cubic nickel (space group Fm-3m)
functional: rev-vdW-DF2
cohesive energy (E_coh): 4.88 eV/atom
measured: cohesive energy 430.1 kJ/mol (enthalpy of atomisation)